Crystal  System  Method  Remark  Segregation energy from a substitutional site in bulk CuAl2 (negative if bound) [eV]
Mo_Cu substitutional defect at the Σ5 (310)[001] symmetric tilt GB in CuAl₂ (θ)  substituting for Cu in the grain-boundary plane, one solute per 0.91 nm² of GB area  r²SCAN  not checked against measurements; a lower, rearranged form isn't counted; may depend strongly on the coverage  -0.12